Computed values

Formula	Symmetry	System	Method	Theoretical offset of the absorption edge above E_g [eV]	Theoretical Kane parameter E_p for the transition across the lowest direct bandgap [eV]	589 nm refractive index	Birefringence (λ = 589 nm)
Hg2GeSe4	I-4	gap: own, wavelength: 589, thickness: 500	DFT-r2SCAN	0.05	5.04	3.31	0.105